Calculated properties

We ran r2SCAN on Rh3Sc2Y3 (space group Cmcm) and found that its magnetic moment is 0.00 μB/atom.

When CrF5Zn (space group C2/c) is calculated with r2SCAN+U (remark: the magnetic order is undecided), the magnetic moment is 0.43 μB/atom.

We ran r2SCAN on NaPSr (space group F-43m) and found that its magnetic moment is 0.00 μB/atom.

We ran r2SCAN+rVV10 on As2Rb2Si (space group Ibam) and found that its magnetic moment is 0.00 μB/atom.

When Ba3Ga4Ir4 (space group I-43m) is calculated with r2SCAN, the magnetic moment is 0.00 μB/atom.

When C4SiTi6 (space group Cmcm) is calculated with r2SCAN, the magnetic moment is 0.00 μB/atom.

We ran r2SCAN+rVV10 on Ag2CaS4Sn (space group I-42m) and found that its magnetic moment is 0.00 μB/atom.

When hexagonal MnNiGe (space group P63/mmc) is calculated with r2SCAN, the magnetic moment is 0.00 μB/atom.